DFT results

bixbyite indium(III) oxide (space group No. 206), In-site Ta (TaIn), In position of site symmetry C2, defect charge +2, defect density 1E20/cm³, electron-phonon scattering not included | r2SCAN + T-matrix and Boltzmann transport (remark: this method missed its lab check on dopants that give free carriers; the defect's scattering is probably a little low) | lattice thermal conductivity at 300 K (free paths limited by boundaries to 20 nm) 3.49 W/(m K) | lattice thermal conductivity at 300 K (free paths limited by boundaries to 100 nm) 5.72 W/(m K) | lattice thermal conductivity at 300 K (free paths limited by boundaries to 1000 nm) 9.62 W/(m K)
hexagonal gallium(III) nitride, interstitial O (Oᵢ), electrically neutral, 1x10^20 defects/cc | HSE06 (partly with r2SCAN force constants) + T-matrix and Boltzmann transport (remark: the same calculation in r2SCAN missed its lab check) | lattice thermal conductivity at 300 K (perpendicular to c) 98.3 W/(m K) | lattice thermal conductivity at 300 K (along c) 84.1 W/(m K)
3C-silicon carbide, Si-site La (LaSi), charge-neutral, 1 unpaired spin | PBEsol (partly with r2SCAN force constants) + T-matrix and Boltzmann transport (remark: the same calculation in r2SCAN missed its lab check; leaves out scattering by the defect's spin or reorientation; may not be converged in the phonon mesh; rough, as it's largely extrapolated to long waves; from a small supercell, whose images affect the defect strongly; sensitive to a small gap between the defect's levels) | lattice thermal conductivity at 300 K (1e21 defects/cm³) 25.6 W/(m K)
zinc-blende GaAs (space group F-43m), B on As's site, charge -2, no free-carrier scattering, 1e20 defects/cm³ | r2SCAN + T-matrix and Boltzmann transport (remark: this method missed its lab check on dopants that give free carriers; the defect's scattering is probably a little low) | lattice thermal conductivity at 300 K (free paths limited by boundaries to 20 nm) 5.75 W/(m K) | lattice thermal conductivity at 300 K (free paths limited by boundaries to 100 nm) 12.0 W/(m K) | lattice thermal conductivity at 300 K (free paths limited by boundaries to 1000 nm) 22.2 W/(m K)
zinc-blende indium(III) arsenide (space group No. 216), As-site N (NAs), electrically neutral, 1x10^20 defects/cc | PBEsol (partly with r2SCAN force constants) + T-matrix and Boltzmann transport (remark: the same calculation in r2SCAN missed its lab check; the host's gap nearly or wholly closes in this functional) | lattice thermal conductivity at 300 K (free paths limited by boundaries to 20 nm) 2.67 W/(m K) | lattice thermal conductivity at 300 K (free paths limited by boundaries to 100 nm) 5.35 W/(m K) | lattice thermal conductivity at 300 K (free paths limited by boundaries to 1000 nm) 10.3 W/(m K)
ZnInGaO₄ (indium gallium zinc oxide) (space group No. 160), O-site F (FO), ordered structure, O site coordinated by 1 Ga and 3 Zn, +1 charge state, electron-phonon scattering neglected, defect concentration 1×10²⁰ cm⁻³, directionally averaged | HSE06 (partly with r2SCAN force constants) + T-matrix and Boltzmann transport (remark: the same calculation in r2SCAN missed its lab check on dopants that give free carriers; the defect's scattering is probably a little low; the real, disordered material conducts heat much less well) | lattice thermal conductivity at 300 K (with only the defect's force-constant change) 22.0 W/(m K)
2H-aluminum nitride, Al-site Ru (RuAl), 1×10²⁰ cm⁻³ of defects in the +1 charge state, neglecting phonon-carrier scattering | PBEsol (partly with r2SCAN force constants) + T-matrix and Boltzmann transport (remark: the same calculation in r2SCAN missed its lab check on dopants that give free carriers; the defect's scattering is probably a little low; from a small supercell, whose images affect the defect strongly) | lattice thermal conductivity at 300 K (perpendicular to c) 118 W/(m K) | lattice thermal conductivity at 300 K (along c) 115 W/(m K)
zinc-blende boron phosphide, interstitial Li (Liᵢ), 1×10²⁰ cm⁻³ of defects in the +1 charge state, neglecting phonon-carrier scattering | r2SCAN + T-matrix and Boltzmann transport (remark: this method missed its lab check on dopants that give free carriers) | lattice thermal conductivity at 300 K (with only the defect's force-constant change, as if it had no mass) 376 W/(m K)
diamond cubic Si (space group Fd-3m), Y on Si's site, charge +1, Y relaxed off the site, no free-carrier scattering, 1e20 defects/cm³ | HSE06 (partly with r2SCAN force constants) + T-matrix and Boltzmann transport (remark: the same calculation in r2SCAN missed its lab check on dopants that give free carriers; rough, as its electronic state depends on the k-points) | lattice thermal conductivity at 300 K (with only the defect's mass change) 96.1 W/(m K) | lattice thermal conductivity at 300 K (with only the defect's force-constant change) 70.0 W/(m K)
zinc-blende GeSi, Ge-site N (NGe), ordered supercell, defect charge -1, N displaced from the lattice site after relaxation, defect density 1e20 cm^-3, excluding scattering by free carriers | r2SCAN + T-matrix and Boltzmann transport (remark: this method missed its lab check on dopants that give free carriers; the real, disordered material conducts heat much less well; its structure depends on the supercell's size) | lattice thermal conductivity at 300 K (free paths limited by boundaries to 20 nm) 6.82 W/(m K) | lattice thermal conductivity at 300 K (free paths limited by boundaries to 100 nm) 12.2 W/(m K) | lattice thermal conductivity at 300 K (free paths limited by boundaries to 1000 nm) 18.1 W/(m K)
ZB indium(III) phosphide, In-site Ti (TiIn), 1×10²⁰ cm⁻³ of defects in the +1 charge state, neglecting phonon-carrier scattering | HSE06 (partly with r2SCAN force constants) + T-matrix and Boltzmann transport (remark: the same calculation in r2SCAN missed its lab check on dopants that give free carriers; the defect's scattering is probably a little low) | lattice thermal conductivity at 300 K (with only the defect's force-constant change) 36.4 W/(m K)
alpha-gallium(III) oxide, O-site H (HO), 1×10²⁰ cm⁻³ of defects in the +1 charge state, neglecting phonon-carrier scattering | HSE06 (partly with r2SCAN force constants) + T-matrix and Boltzmann transport (remark: the same calculation in r2SCAN missed its lab check on dopants that give free carriers; the defect's scattering is probably a little low) | lattice thermal conductivity at 300 K (perpendicular to c) 13.3 W/(m K) | lattice thermal conductivity at 300 K (along c) 14.6 W/(m K)
wurtzite ZnO (space group P63mc), B on Zn's site, charge +1, no free-carrier scattering, averaged over directions | r2SCAN + T-matrix and Boltzmann transport (remark: this method missed its lab check on dopants that give free carriers; the defect's scattering is probably a little low) | lattice thermal conductivity at 300 K (1e17 defects/cm³) 48.1 W/(m K) | lattice thermal conductivity at 300 K (1e18 defects/cm³) 47.9 W/(m K) | lattice thermal conductivity at 300 K (1e19 defects/cm³) 46.1 W/(m K) | lattice thermal conductivity at 300 K (1e20 defects/cm³) 35.4 W/(m K) | lattice thermal conductivity at 300 K (1e21 defects/cm³) 14.9 W/(m K)
β-silicon nitride, Si-site Mn (MnSi), defect density 1e20 cm-3, -2 charge state, 5 unpaired spins, electron-phonon scattering not included | r2SCAN + T-matrix and Boltzmann transport (remark: this method missed its lab check on dopants that give free carriers; the defect's scattering is probably a little low; leaves out scattering by the defect's spin or reorientation; may not be converged in the phonon mesh; this method makes the pure crystal's conductivity far too high) | lattice thermal conductivity at 300 K (perpendicular to c) 58.8 W/(m K) | lattice thermal conductivity at 300 K (along c) 103 W/(m K)
cubic aluminium phosphide, P-site Ge (GeP), 1×10²⁰ cm⁻³ of defects in the -1 charge state, neglecting phonon-carrier scattering | PBEsol (partly with r2SCAN force constants) + T-matrix and Boltzmann transport (remark: the same calculation in r2SCAN missed its lab check on dopants that give free carriers) | lattice thermal conductivity at 300 K (with only the defect's mass change) 55.9 W/(m K)
alpha-aluminum oxide, Al-site Ga (GaAl), orientationally averaged, 1×10²⁰ cm⁻³ defects in the -2 charge state, Ga displaced from the lattice site on relaxation, without phonon–carrier scattering | HSE06 (partly with r2SCAN force constants) + T-matrix and Boltzmann transport (remark: the same calculation in r2SCAN missed its lab check on dopants that give free carriers; the defect's scattering is probably a little low; may not be converged in the phonon mesh) | lattice thermal conductivity at 300 K (free paths limited by boundaries to 20 nm) 9.83 W/(m K) | lattice thermal conductivity at 300 K (free paths limited by boundaries to 100 nm) 14.8 W/(m K) | lattice thermal conductivity at 300 K (free paths limited by boundaries to 1000 nm) 21.1 W/(m K)